Simulation summary

HSE06-D3(BJ)//r2SCAN+rVV10 predicts that the reaction H* → H(g) (desorption of a radical) at a surface N atom on InN(000-1) surface with hydrogen adatoms (H on three top atoms in four, 1.30 nm² cell) (remark: not checked against measurements) has an energy cost of desorption of 4.79 eV. HSE06 gives the F_N-As_N associate in α-GaN (charge +1, spin 1/2, about C1 symmetry, nucleus: Ga with 3 N at 1.93 to 1.94 Å and 1 As at 2.31 Å, 3.69 Å from the atom with the most spin) (remark: this charge is never the stable one; the isotropic part lacks core polarization) a smallest-magnitude principal value of the ⁶⁹Ga hyperfine tensor of 40.7 MHz, an intermediate-magnitude principal value of the ⁶⁹Ga hyperfine tensor of 40.9 MHz and a ⁶⁹Ga A-tensor eigenvalue of largest magnitude of 49.7 MHz.